Computed values

crystal & system & functional & remark & result \\
\hline
the aqueous equilibrium [Cu(H2O)4]⁺ + CH4N2S ⇌ [Cu(CH4N2S)(H2O)3]⁺ + H2O & ligand, in any protonation state: thiourea & ωB97M-V/SMD//B3LYP-D4 with no outer waters & this method missed its lab check; the method's mean absolute error on like measurements is 8.1 log units & log10 of the complex formation constant at 25 °C 7.5; standard Gibbs free energy of reaction at 25 °C -43.0 kJ/mol \\
lone Pt ad-atom directly on GaN(10$\bar{1}$0), with no layer in between & without surface reaction & rev-vdW-DF2 & the same calculation in r2SCAN+rVV10 missed its lab check; the program warned about an electronic state & binding energy relative to the free atom (positive = bound) 4.04 eV \\